crystal; space group; case; functional; result
Fe₅Ni₆Ge; -; (001) slab, ≈10-Å-thick layer, indices in the ordered crystal's lattice basis; r²SCAN; net spin moment 1.53 μB per atom
orthorhombic HfSe₅; Cmcm; neutral v_Hf, hafnium-rich, 36 atoms/cell; r²SCAN+D3(BJ); E_form 6.68 eV
monoclinic Ba₂GeAs₂; P2₁/c; In_Ge, substitution level 1/8; r²SCAN; "total spin magnetic moment of the cell 1 μ_B; largest local spin magnetic moment μ_spin 0.094 μ_B"
trigonal Ba₃Ti₂InO₉; P3̄m1; neutral Bᵢ, 30 atoms/cell; r²SCAN; maximum host-atom displacement Δr_max 0.832 Å
cubic CoAsTe (001) surface; P2₁3; 14.8 Å slab; HSE; theoretical lowest direct bandgap 1.087 eV
tetragonal ordered Hf₀.₅Ti₀.₅IrCoZn; P4̄m2; neutral v_Co, 32 atoms/cell; N12; D(E) averaged from about 0.4 eV below to about 0.4 eV above E_F 0.476 states/eV per atom
cubic ordered Hf₀.₅Ti₀.₅Zn; Fm3̄m; Au_Zn, substitution level 1/16; HSE; D(E) averaged from about 0.4 eV below to about 0.4 eV above E_F 0.435 states/eV per atom
triclinic ordered PtS₀.₂₅Se₁.₅Te₀.₂₅; P1; -; r²SCAN; D(E) averaged from about 0.4 eV below to about 0.4 eV above E_F 0.224 states/eV per atom